With DFT (r2SCAN), we obtain for NiNbGe [Pnma, no. 62] a ρ_calc of 8.78 g/cm3, an energy above the convex hull of competing phases of -99 meV per atom, an atomization energy per atom of 5.50 eV per atom and a D(EF) of 0.54 per eV per atom.
With r2SCAN+U, we obtain for Mn₂BaSi₂O₇ [C2/c, no. 15] a ρ_calc of 4.15 g/cm3 and an energy above the convex hull of competing phases of -5 meV per atom.
With DFT (r2SCAN), we obtain for Ti₂CdO₅ [Cmcm, no. 63] a ρ_calc of 4.81 g/cm3, an energy above the convex hull of competing phases of 50 meV per atom and an atomization energy per atom of 5.87 eV per atom.
With r2SCAN+rVV10, we obtain for Ga₂Ag₅ [C2/c, no. 15] a ρ_calc of 9.70 g/cm3, an energy above the convex hull of competing phases of 24 meV per atom, an atomization energy per atom of 3.13 eV per atom and a D(EF) of 0.26 per eV per atom.
With r2SCAN+rVV10, we obtain for Co₅Ti₄Mg [R3̄m, no. 166] a ρ_calc of 6.45 g/cm3, an energy above the convex hull of competing phases of 7 meV per atom, an atomization energy per atom of 4.97 eV per atom and a D(EF) of 0.37 per eV per atom.
With DFT (r2SCAN), we obtain for NaYI4 [P2/c] a ρ_calc of 4.08 g/cm3, an energy above the convex hull of competing phases of 6 meV per atom and an atomization energy per atom of 3.29 eV per atom.
Calculations on SrMg6Al2 [P4/mmm] with r2SCAN+rVV10 yield a ρ_calc of 2.19 g/cm3, an energy above the convex hull of competing phases of 18 meV per atom, an atomization energy per atom of 2.34 eV per atom and a D(EF) of 0.35 per eV per atom.
Calculations on DyMg2In3 [Cmmm] with DFT (r2SCAN) yield a ρ_calc of 6.58 g/cm3, an energy above the convex hull of competing phases of 15 meV per atom and a D(EF) of 0.37 per eV per atom.
With DFT (r2SCAN), we obtain for Cu₃PdLa₄ [Pm, no. 6] a ρ_calc of 7.09 g/cm3, an energy above the convex hull of competing phases of 7 meV per atom, an atomization energy per atom of 4.27 eV per atom and a D(EF) of 0.94 per eV per atom.
With DFT (r2SCAN), we obtain for ZnNi₇Ca₂P₃ [I4̄m2, no. 119] a ρ_calc of 6.06 g/cm3, an energy above the convex hull of competing phases of 9 meV per atom, an atomization energy per atom of 4.38 eV per atom and a D(EF) of 0.45 per eV per atom.
With r2SCAN+rVV10, we obtain for InAsTe [Pnma, no. 62] a ρ_calc of 5.78 g/cm3, an energy above the convex hull of competing phases of 70 meV per atom and an atomization energy per atom of 2.97 eV per atom. As measured, InAsTe (cubic) has a density of 6.1 g/cm³ (calculated from lattice parameter, X-ray diffraction).
With DFT (r2SCAN), we obtain for Hf₃CN₂ [Immm, no. 71] a ρ_calc of 13.39 g/cm3, an atomization energy per atom of 7.73 eV per atom and a D(EF) of 0.245 per eV per atom.
With r2SCAN+rVV10, we obtain for Nd2CdSb4 [P-4m2] a ρ_calc of 7.26 g/cm3, an energy above the convex hull of competing phases of 2 meV per atom and a D(EF) of 0.32 per eV per atom.
With DFT (r2SCAN), we obtain for GaAgHf [P6̄m2, no. 187] a ρ_calc of 11.06 g/cm3, an energy above the convex hull of competing phases of 139 meV per atom, an atomization energy per atom of 4.29 eV per atom and a D(EF) of 0.47 per eV per atom.
With DFT (r2SCAN), we obtain for Cu2BeSnSe4 [I-4] a ρ_calc of 5.50 g/cm3, an energy above the convex hull of competing phases of 18 meV per atom and an atomization energy per atom of 3.60 eV per atom.
Calculations on wurtz-stannite ZnCu₂SiS₄ with r2SCAN+rVV10 yield a ρ_calc of 4.09 g/cm3, an energy above the convex hull of competing phases of -16 meV per atom and an atomization energy per atom of 4.06 eV per atom. Experimentally, it has a density of 3.94 g/cm³ (orthorhombic wurtz-stannite, observed).
With DFT (r2SCAN), we obtain for corundum-type In₂O₃ [R3̄c, no. 167] a ρ_calc of 7.23 g/cm3, an energy above the convex hull of competing phases of 21 meV per atom and an atomization energy per atom of 4.49 eV per atom. When it is measured, the density is 7.311 g/cm³ (hexagonal). When In2O3 (Ia-3) is measured, the cohesive energy is 4.49 eV per atom.
Calculations on Cu₄Sc₃Ge₄ [Immm, no. 71] with DFT (r2SCAN) yield a ρ_calc of 6.52 g/cm3, an energy above the convex hull of competing phases of -35 meV per atom, an atomization energy per atom of 4.54 eV per atom and a D(EF) of 0.20 per eV per atom.
Calculations on Pd₈MnTe₂ [C2/m, no. 12] with DFT (r2SCAN) yield a ρ_calc of 10.43 g/cm3, an energy above the convex hull of competing phases of 21 meV per atom, an atomization energy per atom of 4.01 eV per atom and a D(EF) of 0.39 per eV per atom.
Calculations on LiAgTiF6 [P321] with DFT (r2SCAN) yield a ρ_calc of 3.89 g/cm3, an energy above the convex hull of competing phases of 22 meV per atom and an atomization energy per atom of 4.63 eV per atom.
With DFT (r2SCAN), we obtain for Mg2HfIn3 [P4/mmm] a ρ_calc of 7.15 g/cm3, an energy above the convex hull of competing phases of 52 meV per atom, an atomization energy per atom of 2.98 eV per atom and a D(EF) of 0.54 per eV per atom.
Calculations on Sc3Bi2Te [P-62m] with r2SCAN+rVV10 yield a ρ_calc of 7.06 g/cm3, an energy above the convex hull of competing phases of -6 meV per atom, an atomization energy per atom of 4.42 eV per atom and a D(EF) of 0.43 per eV per atom.
Calculations on Zn₅AgLa₂ [Cmcm, no. 63] with DFT (r2SCAN) yield a ρ_calc of 7.06 g/cm3, an energy above the convex hull of competing phases of 19 meV per atom, an atomization energy per atom of 2.60 eV per atom and a D(EF) of 0.69 per eV per atom.
Calculations on Ag7MgAu8F32 [I422] with PBE0 yield a ρ_calc of 6.74 g/cm3 and an energy above the convex hull of competing phases of 61 meV per atom.
Calculations on HfCuCsSe₃ [Cmcm, no. 63] with r2SCAN+rVV10 yield a ρ_calc of 6.50 g/cm3, an energy above the convex hull of competing phases of -27 meV per atom and an atomization energy per atom of 4.60 eV per atom.
Calculations on BiGa₂Sb [I4̄2d, no. 122] with DFT-PBEsol yield a ρ_calc of 6.49 g/cm3, an energy above the convex hull of competing phases of 30 meV per atom and a D(EF) of 0.03 per eV per atom.
With r2SCAN+rVV10, we obtain for Au2Sn3 [Pnma] a ρ_calc of 10.37 g/cm3, an energy above the convex hull of competing phases of -7 meV per atom, an atomization energy per atom of 3.73 eV per atom and a D(EF) of 0.32 per eV per atom.
With DFT-PBEsol, we obtain for double perovskite RuLa₂LiO₆ a ρ_calc of 6.64 g/cm3.
With DFT-PBEsol, we obtain for Ta3Al2C [P4132] a ρ_calc of 11.64 g/cm3, an energy above the convex hull of competing phases of 0 meV per atom and a D(EF) of 0.30 per eV per atom.
With DFT (r2SCAN), we obtain for W₂CuErO₈ [P2/c, no. 13] a ρ_calc of 8.38 g/cm3 and an energy above the convex hull of competing phases of 13 meV per atom.
With DFT (r2SCAN), we obtain for Nb3Al3C [Fd-3m] a ρ_calc of 6.02 g/cm3, an energy above the convex hull of competing phases of 34 meV per atom, an atomization energy per atom of 5.89 eV per atom and a D(EF) of 0.39 per eV per atom.
Calculations on WThSi₂ [Pnma, no. 62] with DFT (LDA) yield a ρ_calc of 10.68 g/cm3 and a D(EF) of 0.51 per eV per atom.